Calculated properties

the gas-phase dissociative ionization e⁻ + PdCp(allyl) → PdCp⁺ + allyl + 2 e⁻ was studied in PBE0-D3(BJ)//ωB97X-D3(BJ) (remark: not checked against measurements), where its minimum energy thermochemically required for the reaction at 0 K equals 9.75 eV.
dissociative electron attachment to gas-phase GeCl2(OH) producing GeCl2⁻ and OH was studied in ωB97M-V//ωB97X-D3(BJ) (remark: not checked against measurements), where its minimum energy thermochemically required for the reaction at 0 K equals 0.71 eV.
dissociative electron capture by gaseous Ti(O)H to give TiH + O⁻ was studied in B2GP-PLYP-D3(BJ)//ωB97X-D3(BJ) (remark: not checked against measurements), where its minimum energy thermochemically required for the reaction at 0 K equals 5.80 eV.
dissociative ionization of gas-phase CoBr3 by electron impact to give CoBr2⁺ + Br + 2e⁻ was studied in ωB97M-V//ωB97X-D3(BJ) (remark: not checked against measurements; a ground state's spin is unsure), where its minimum energy thermochemically required for the reaction at 0 K equals 11.48 eV.
dissociative electron ionisation of an isolated Al(NCO)2 molecule into Al(NCO)⁺, neutral NCO and 2 outgoing electrons was studied in r²SCAN-D4//ωB97X-D3(BJ) (remark: not checked against measurements), where its minimum energy thermochemically required for the reaction at 0 K equals 12.30 eV.
the gas-phase dissociative ionization e⁻ + ZnCl(NEt2) → ZnCl + NEt2⁺ (rearranged) + 2 e⁻ was studied in B2GP-PLYP-D3(BJ)//ωB97X-D3(BJ) (remark: not checked against measurements), where its minimum energy thermochemically required for the reaction at 0 K equals 8.06 eV.
the gas-phase dissociative ionization e⁻ + HfCl3(NEtMe) → HfCl2(NEtMe) + Cl⁺ + 2 e⁻ was studied in B2GP-PLYP-D3(BJ)//ωB97X-D3(BJ) (remark: not checked against measurements), where its minimum energy thermochemically required for the reaction at 0 K equals 18.26 eV.
Within CCSD(T)//ωB97X-D3(BJ), the WCl + S⁺ + 2e⁻ channel in the electron ionization of gas-phase WSCl (remark: not checked against measurements) is found to have a minimum energy thermochemically required for the reaction at 0 K of 15.83 eV.
Within ωB97M-V//ωB97X-D3(BJ), the gas-phase dissociative ionization e⁻ + EtCOMe → CH3CO + C2H5⁺ + 2 e⁻ (parent molecule: 2-butanone) is found to have a minimum energy thermochemically required for the reaction at 0 K of 11.52 eV.
Within ωB97M-V//ωB97X-D3(BJ), the gas-phase dissociative ionization e⁻ + Ru(CO)4(PMe3) → Ru(CO)4 + PMe3⁺ + 2 e⁻ (remark: not checked against measurements) is found to have a minimum energy thermochemically required for the reaction at 0 K of 9.67 eV.
Within B2GP-PLYP-D3(BJ)//ωB97X-D3(BJ), the gas-phase dissociative ionization e⁻ + B(iPr)Cl2 → BCl2 + iPr⁺ + 2 e⁻ (remark: not checked against measurements) is found to have a minimum energy thermochemically required for the reaction at 0 K of 11.49 eV.
Within r²SCAN-D4//ωB97X-D3(BJ), dissociative ionization of gas-phase CoF2Cl by electron impact to give CoF2⁺ + Cl + 2e⁻ (remark: not checked against measurements) is found to have a minimum energy thermochemically required for the reaction at 0 K of 13.25 eV.
Within ωB97M-V//ωB97X-D3(BJ), the gas-phase dissociative electron attachment e⁻ + InCl2(NEtMe) → InCl2 + NEtMe⁻ (remark: not checked against measurements) is found to have a minimum energy thermochemically required for the reaction at 0 K of 1.81 eV.
AsOF⁻ formation by electron attachment to gas-phase AsOF2 with loss of a neutral fluorine atom was studied in CCSD(T)//ωB97X-D3(BJ) (remark: not checked against measurements), where its minimum energy thermochemically required for the reaction at 0 K equals 1.14 eV.
dissociative electron capture by gaseous ReOF to give ReO + F⁻ was studied in B2GP-PLYP-D3(BJ)//ωB97X-D3(BJ) (remark: not checked against measurements; a ground state's spin is unsure; lacks the spin-orbit correction), where its minimum energy thermochemically required for the reaction at 0 K equals 2.55 eV.
Within ωB97M-V//ωB97X-D3(BJ), dissociative electron attachment to gas-phase FeCl2(CO) producing FeCl2⁻ and CO (remark: not checked against measurements) is found to have a minimum energy thermochemically required for the reaction at 0 K of -1.65 eV.
the gas-phase dissociative ionization e⁻ + InMe3(CO) → InMe3⁺ + CO + 2 e⁻ was studied in B2GP-PLYP-D3(BJ)//ωB97X-D3(BJ) (remark: not checked against measurements), where its minimum energy thermochemically required for the reaction at 0 K equals 8.15 eV.
Within ωB97M-V//ωB97X-D3(BJ), the gas-phase dissociative ionization e⁻ + isoprene → CH3CCH2⁺ + C2H3 + 2 e⁻ (parent molecule: 2-methyl-1,3-butadiene) is found to have a minimum energy thermochemically required for the reaction at 0 K of 12.12 eV.
the gas-phase dissociative electron attachment e⁻ + C4F10 → n-C3F7 + CF3⁻ (parent molecule: decafluorobutane) was studied in B2GP-PLYP-D3(BJ)//ωB97X-D3(BJ) (remark: not checked against measurements), where its minimum energy thermochemically required for the reaction at 0 K equals 2.06 eV.
the gas-phase DEA channel As(SiH3)2 + e⁻ → As(SiH3) + SiH3⁻ was studied in r²SCAN-D4//ωB97X-D3(BJ) (remark: not checked against measurements), where its minimum energy thermochemically required for the reaction at 0 K equals 1.32 eV.
the electron-induced dipolar dissociation of gaseous GeClBr into Cl⁻ and GeBr⁺ was studied in PBE0-D3(BJ)//ωB97X-D3(BJ) (remark: not checked against measurements), where its minimum energy thermochemically required for the reaction at 0 K equals 7.85 eV.
the gas-phase dissociative ionization e⁻ + WClBr3 → WBr3 + Cl⁺ + 2 e⁻ was studied in r²SCAN-D4//ωB97X-D3(BJ) (remark: not checked against measurements), where its minimum energy thermochemically required for the reaction at 0 K equals 17.11 eV.
dissociative electron attachment to gas-phase TiF2(NH2) producing TiF2⁻ and NH2 was studied in ωB97M-V//ωB97X-D3(BJ) (remark: not checked against measurements), where its minimum energy thermochemically required for the reaction at 0 K equals 3.00 eV.
Within B2GP-PLYP-D3(BJ)//ωB97X-D3(BJ), dissociative electron ionisation of an isolated SiCl3(NiPr2) molecule into SiCl3⁺, neutral NiPr2 and 2 outgoing electrons (remark: not checked against measurements) is found to have a minimum energy thermochemically required for the reaction at 0 K of 11.96 eV.
the gas-phase dissociative electron attachment e⁻ + GeH3Ph → GeH2Ph + H⁻ was studied in r²SCAN-D4//ωB97X-D3(BJ) (remark: not checked against measurements), where its minimum energy thermochemically required for the reaction at 0 K equals 2.69 eV.
dissociative ionization of gas-phase NiOBr by electron impact to give NiBr⁺ + O + 2e⁻ was studied in r²SCAN-D4//ωB97X-D3(BJ) (remark: not checked against measurements; a ground state's spin is unsure), where its minimum energy thermochemically required for the reaction at 0 K equals 12.73 eV.
the gas-phase dissociative ionization e⁻ + GeH2(tBu) → GeH(tBu) + H⁺ + 2 e⁻ was studied in PBE0-D3(BJ)//ωB97X-D3(BJ) (remark: not checked against measurements), where its minimum energy thermochemically required for the reaction at 0 K equals 16.07 eV.
Within ωB97M-V//ωB97X-D3(BJ), the gas-phase dissociative electron attachment e⁻ + AlH(iBu) → Al(iBu) + H⁻ (remark: not checked against measurements) is found to have a minimum energy thermochemically required for the reaction at 0 K of 1.15 eV.
the gas-phase dissociative ionization e⁻ + IrMeF → IrF⁺ + CH3 + 2 e⁻ was studied in ωB97M-V//ωB97X-D3(BJ) (remark: not checked against measurements; a ground state's spin is unsure), where its minimum energy thermochemically required for the reaction at 0 K equals 12.09 eV.
the gas-phase dissociative ionization e⁻ + InCl(NMe2) → In(NMe2)⁺ + Cl + 2 e⁻ was studied in CCSD(T)//ωB97X-D3(BJ) (remark: not checked against measurements), where its minimum energy thermochemically required for the reaction at 0 K equals 9.27 eV.
the electron-induced dipolar dissociation of gaseous HfOI2 into O⁻ and HfI2⁺ was studied in PBE0-D3(BJ)//ωB97X-D3(BJ) (remark: not checked against measurements), where its minimum energy thermochemically required for the reaction at 0 K equals 13.12 eV.
Within CCSD(T)//ωB97X-D3(BJ), the gas-phase dissociative ionization e⁻ + Al(NEt2) → Al⁺ + NEt2 + 2 e⁻ (remark: not checked against measurements) is found to have a minimum energy thermochemically required for the reaction at 0 K of 9.70 eV.